Task: estimate the r2SCAN+rVV10 result for FrGa₃Cl₈ (space group C2/m, monoclinic).
Answer: gallium 4s occupation number per atom 1.2, gallium 4s band centre (filled states only, valence band top at zero) -4.57 eV, gallium 4p occupation number per atom 1.2, chlorine 3p occupation number per atom 5.4 and chlorine 3p band centre (filled states only, valence band top at zero) -1.93 eV

Q: What does r2SCAN give for CaAgAs (space group P6₃/mmc, hexagonal)?
A: The silver 4d occupation number per atom is 9.8, the silver 4d band centre (filled states only, valence band top at zero) is -5.74 eV, the arsenic 4s occupation number per atom is 1.8, the arsenic 4s band centre (filled states only, valence band top at zero) is -11.60 eV, the arsenic 4p occupation number per atom is 4.7 and the arsenic 4p band centre (filled states only, valence band top at zero) is -3.15 eV.

Q: What does r2SCAN+rVV10 give for K₃LaSc₂Te₆ (space group C2/m, monoclinic)?
A: The potassium 3p occupation number per atom is 6.0, the potassium 3p band centre (filled states only, valence band top at zero) is -13.90 eV, the lanthanum 5d occupation number per atom is 1.9, the lanthanum 4f occupation number per atom is 0.2, the lanthanum 4f band centre (filled states only, valence band top at zero) is -1.06 eV and the scandium 3d occupation number per atom is 1.6.

Task: estimate the r2SCAN result for PaCrAl (space group C2/m, monoclinic).
Answer: aluminum 3p occupation number per atom 1.9 and Al 3p-band center vs. EF (occupied states) -2.32 eV